DFT results

formula & symmetry & functional & bulk modulus B [GPa] \\
\hline
Se3V2 & P-1, No. 2 & r²SCAN & 66 \\
Ca3MgSr4 & P4/mmm, No. 123 & r²SCAN & 16 \\
C2La6NO3 & C2/m, No. 12 & r²SCAN & 118 \\
HKSe & R3m, No. 160 & r²SCAN+rVV10 & 16 \\